* Ta2O5 (Cmmm), +1% biaxial strain in the (001) plane: rev-vdW-DF2 harmonic average of the effective mass of holes over crystal directions 2.072 m0, energy relative to the unstrained structure 4.818 meV/atom, avg. in-plane stress (+ = tension) 5.480 GPa
* GaAl₂Sb₃ (Imm2), +2% uniaxial strain along [010], other dimensions held: AM05 harmonic average of the effective mass of holes over crystal directions 0.101 m0